DFT results

1. U3Sb4 (I-43d, No. 220): r2SCAN+rVV10 reflectivity for light of wavelength 450 nm 47 %, reflectivity for light of wavelength 550 nm 48 %, reflectivity for light of wavelength 633 nm 49 %, reflectivity for light of wavelength 650 nm 48 %
2. FeV2Se5 (Cmcm): r2SCAN+rVV10 n(Fe 3d) per atom summed over filled states 6.5, DOS-weighted average of E − E_F over occupied Fe 3d states -3.22 eV, n(V 3d) per atom summed over filled states 3.8, DOS-weighted average of E − E_F over occupied V 3d states -1.96 eV, n(Se 4p) per atom summed over filled states 4.4, DOS-weighted average of E − E_F over occupied Se 4p states -2.95 eV